Simulation summary

- cubic ordered Ga0.25Al0.75P (space group No. 215), lithium-on-gallium substitution (LiGa), an ordered alloy, with the pure elements as reservoirs: r2SCAN with HSE06 band edges (remark: not checked against measurements) formation energy with the Fermi level at midgap 1.65 eV, ground-state defect charge for E_F − E_V = E_g/2 -2 e
- rhombohedral perovskite lanthanum aluminium oxide, phosphorus-on-lanthanum substitution (PLa), with the pure elements as reservoirs: r2SCAN with HSE06 band edges (remark: not checked against measurements) formation energy with the Fermi level at midgap 7.84 eV, ground-state defect charge for E_F − E_V = E_g/2 0.00 e
- indium monoantimonide-I, potassium-on-indium substitution (KIn), with the pure elements as reservoirs: r2SCAN+rVV10 with HSE06 band edges (remark: an unsure finite-size correction; not converged with the cell's size; not checked against measurements) formation energy with the Fermi level at midgap 1.65 eV, ground-state defect charge for E_F − E_V = E_g/2 0.00 e
- tetragonal zirconium(IV) silicate (ZrSiO4) (space group No. 141), zinc interstitial defect (Zn_i), with the pure elements as reservoirs: hybrid DFT (HSE06) (remark: a lower state may be missing; not checked against measurements) formation energy with the Fermi level at midgap 2.28 eV, ground-state defect charge for E_F − E_V = E_g/2 2 e, defect formation energy ΔH_D,q (q = +2, E_F = E_V) -4.18 eV, defect formation energy ΔH_D,q (q = +1, E_F = E_V) 0.91 eV, defect formation energy ΔH_D,q (q = 0, E_F = E_V) 6.28 eV
- Pb2ZrTiO6 (space group R3m), Rh on Zr's site, with the pure elements as reservoirs: r2SCAN with HSE06 band edges (remark: not checked against measurements) formation energy with the Fermi level at midgap 8.09 eV, ground-state defect charge for E_F − E_V = E_g/2 -1 e
- zinc-blende CdTe (space group F-43m), Ca on Cd's site, with the pure elements as reservoirs: rev-vdW-DF2 with HSE06 band edges (remark: not checked against measurements) formation energy with the Fermi level at midgap -1.70 eV, ground-state defect charge for E_F − E_V = E_g/2 0.00 e
- orthorhombic ordered Mg0.5Zn0.5O (space group No. 26), chlorine-on-oxygen substitution (ClO), an ordered alloy, on the 2a site with 2 Mg + 2 Zn neighbours at a mean 1.98 Å, with the pure elements as reservoirs: r2SCAN with HSE06 band edges (remark: not converged with the cell's size; not checked against measurements) formation energy with the Fermi level at midgap 1.10 eV, ground-state defect charge for E_F − E_V = E_g/2 1 e
- cubic ordered Mg0.75Cd0.25Te (space group No. 215), molybdenum-on-cadmium substitution (MoCd), an ordered alloy, with the pure elements as reservoirs: r2SCAN+rVV10 with HSE06 band edges (remark: not checked against measurements) formation energy with the Fermi level at midgap 3.37 eV, ground-state defect charge for E_F − E_V = E_g/2 1 e
- tetragonal lead(II) titanate, silver-on-lead substitution (AgPb), with the pure elements as reservoirs: rev-vdW-DF2 with HSE06 band edges (remark: not checked against measurements) formation energy with the Fermi level at midgap 2.09 eV, ground-state defect charge for E_F − E_V = E_g/2 -1 e
- cubic ordered Mg0.25Zn0.75Se (space group No. 215), aluminum-on-magnesium substitution (AlMg), an ordered alloy, with the pure elements as reservoirs: rev-vdW-DF2 with HSE06 band edges (remark: not checked against measurements) formation energy with the Fermi level at midgap 0.48 eV, ground-state defect charge for E_F − E_V = E_g/2 1 e
- tetragonal ordered Mg0.5Zn0.5Se (space group No. 115), arsenic-on-magnesium substitution (AsMg), an ordered alloy, with the pure elements as reservoirs: r2SCAN+rVV10 with HSE06 band edges (remark: not checked against measurements) formation energy with the Fermi level at midgap 4.01 eV, ground-state defect charge for E_F − E_V = E_g/2 1 e
- YAG (Y3Al5O12) (space group Ia-3d), Pd on Y's site, with the pure elements as reservoirs: r2SCAN with HSE06 band edges (remark: not checked against measurements) formation energy with the Fermi level at midgap 10.11 eV, ground-state defect charge for E_F − E_V = E_g/2 -1 e
- ferroelectric lithium metaniobate (space group No. 161), yttrium-on-niobium substitution (YNb), with the pure elements as reservoirs: hybrid DFT (HSE06) (remark: a hybrid suits this metal reservoir poorly; not checked against measurements) formation energy with the Fermi level at midgap 1.04 eV, defect formation energy ΔH_D,q (q = 0, E_F = E_V) 3.12 eV
- rhombohedral Sb2Te3 (space group R-3m), K on Sb's site, with the pure elements as reservoirs: hybrid DFT (HSE06) (remark: an unsure finite-size correction; not checked against measurements) formation energy with the Fermi level at midgap -1.48 eV, ground-state defect charge for E_F − E_V = E_g/2 -2 e, defect formation energy ΔH_D,q (q = -2, E_F = E_V) -1.01 eV
- monoclinic diarsenic triselenide (As2Se3) (space group No. 12), barium-on-arsenic substitution (BaAs), on the 4i site with 6 Se neighbours at a mean 2.68 Å, with the pure elements as reservoirs: r2SCAN+rVV10 with HSE06 band edges (remark: not converged with the cell's size; not checked against measurements) formation energy with the Fermi level at midgap -3.15 eV, ground-state defect charge for E_F − E_V = E_g/2 -1 e
- Al2SbAs (space group P-4m2), B on Al's site, an ordered alloy, with the pure elements as reservoirs: rev-vdW-DF2 with HSE06 band edges (remark: not checked against measurements) formation energy with the Fermi level at midgap 1.83 eV, ground-state defect charge for E_F − E_V = E_g/2 0.00 e
- MgAl2O4 spinel (space group Fd-3m), interstitial Pd, with the pure elements as reservoirs: r2SCAN with HSE06 band edges (remark: a lower state may be missing; not checked against measurements) formation energy with the Fermi level at midgap 7.21 eV, ground-state defect charge for E_F − E_V = E_g/2 1 e
- cubic ordered Ga0.75Al0.25P (space group No. 215), magnesium-on-aluminum substitution (MgAl), an ordered alloy, with the pure elements as reservoirs: rev-vdW-DF2 with HSE06 band edges (remark: not checked against measurements) formation energy with the Fermi level at midgap 0.60 eV, ground-state defect charge for E_F − E_V = E_g/2 -1 e
- wurtzite InN (space group P63mc), Li on In's site, with the pure elements as reservoirs: hybrid DFT (HSE06) (remark: an unsure finite-size correction; not checked against measurements) formation energy with the Fermi level at midgap 1.77 eV, ground-state defect charge for E_F − E_V = E_g/2 2 e, defect formation energy ΔH_D,q (q = +2, E_F = E_V) 1.09 eV
- antimonselite (diantimony triselenide), vanadium-on-antimony substitution, on the 4c site with 5 Se neighbours at a mean 2.84 Å, with the pure elements as reservoirs: hybrid DFT (HSE06) (remark: a hybrid suits this metal reservoir poorly; not checked against measurements) formation energy with the Fermi level at midgap -1.77 eV, ground-state defect charge for E_F − E_V = E_g/2 -1 e, defect formation energy ΔH_D,q (q = +1, E_F = E_V) -2.01 eV, defect formation energy ΔH_D,q (q = 0, E_F = E_V) -1.73 eV, defect formation energy ΔH_D,q (q = -1, E_F = E_V) -1.05 eV, defect formation energy ΔH_D,q (q = -2, E_F = E_V) 0.35 eV
- tetragonal ordered Ge0.25Si0.75 (space group No. 115), platinum interstitial defect (Pt_i), an ordered alloy, with the pure elements as reservoirs: hybrid DFT (HSE06) (remark: a lower state may be missing; a hybrid suits this metal reservoir poorly; not checked against measurements) formation energy with the Fermi level at midgap 1.03 eV, ground-state defect charge for E_F − E_V = E_g/2 0.00 e, defect formation energy ΔH_D,q (q = 0, E_F = E_V) 1.03 eV
- BiSbTe3 (space group P2/m), interstitial Cl, an ordered alloy, with the pure elements as reservoirs: rev-vdW-DF2 with HSE06 band edges (remark: an unsure finite-size correction; a lower state may be missing; not converged with the cell's size; not checked against measurements) formation energy with the Fermi level at midgap 0.18 eV, ground-state defect charge for E_F − E_V = E_g/2 -1 e
- cubic ordered Mg0.125Zn0.875Se (space group No. 216), boron-on-selenium substitution (BSe), an ordered alloy, on the 16e site with 4 Zn neighbours at a mean 2.47 Å, with the pure elements as reservoirs: r2SCAN with HSE06 band edges (remark: not checked against measurements) formation energy with the Fermi level at midgap 5.93 eV, ground-state defect charge for E_F − E_V = E_g/2 -1 e
- tetragonal ordered In0.5Al0.5P (space group No. 115), ruthenium-on-aluminum substitution (RuAl), with the pure elements as reservoirs: rev-vdW-DF2 with HSE06 band edges (remark: not checked against measurements) formation energy with the Fermi level at midgap 2.57 eV, ground-state defect charge for E_F − E_V = E_g/2 0.00 e
- B1 lead monosulfide, phosphorus-on-sulfur substitution (PS), with the pure elements as reservoirs: hybrid DFT (HSE06) (remark: not checked against measurements) formation energy with the Fermi level at midgap 1.44 eV, ground-state defect charge for E_F − E_V = E_g/2 -1 e, defect formation energy ΔH_D,q (q = -1, E_F = E_V) 1.85 eV
- rhombohedral dibismuth triselenide, vanadium-on-bismuth substitution, with the pure elements as reservoirs: r2SCAN+rVV10 with HSE06 band edges (remark: not checked against measurements) formation energy with the Fermi level at midgap -0.73 eV, ground-state defect charge for E_F − E_V = E_g/2 0.00 e
- 2H-molybdenum(IV) telluride (space group No. 194), cobalt-on-molybdenum substitution (CoMo), with the pure elements as reservoirs: rev-vdW-DF2 with HSE06 band edges (remark: not checked against measurements) formation energy with the Fermi level at midgap 1.86 eV, ground-state defect charge for E_F − E_V = E_g/2 0.00 e
- InAl7N8 (space group Cm), Pt on In's site, an ordered alloy, with the pure elements as reservoirs: r2SCAN with HSE06 band edges (remark: not checked against measurements) formation energy with the Fermi level at midgap 4.05 eV, ground-state defect charge for E_F − E_V = E_g/2 0.00 e
- cubic ordered In0.25Al0.75As (space group No. 215), cobalt-on-aluminum substitution (CoAl), an ordered alloy, with the pure elements as reservoirs: rev-vdW-DF2 with HSE06 band edges (remark: not checked against measurements) formation energy with the Fermi level at midgap 2.13 eV, ground-state defect charge for E_F − E_V = E_g/2 -1 e
- Al4Sb3As (space group P-43m), B on Sb's site, an ordered alloy, with the pure elements as reservoirs: r2SCAN+rVV10 with HSE06 band edges (remark: not checked against measurements) formation energy with the Fermi level at midgap 2.48 eV, ground-state defect charge for E_F − E_V = E_g/2 -2 e
- cubic ordered ZnSe0.25S0.75 (space group No. 215), hydrogen interstitial defect (H_i), an ordered alloy, with the pure elements as reservoirs: rev-vdW-DF2 with HSE06 band edges (remark: a lower state may be missing; not checked against measurements) formation energy with the Fermi level at midgap 1.26 eV, ground-state defect charge for E_F − E_V = E_g/2 1 e
- cubic ordered Ga0.875Al0.125As (space group No. 216), rhenium-on-gallium substitution (ReGa), an ordered alloy, on the 4a site with 4 As neighbours at a mean 2.46 Å, with the pure elements as reservoirs: rev-vdW-DF2 with HSE06 band edges (remark: not checked against measurements) formation energy with the Fermi level at midgap 3.13 eV, ground-state defect charge for E_F − E_V = E_g/2 0.00 e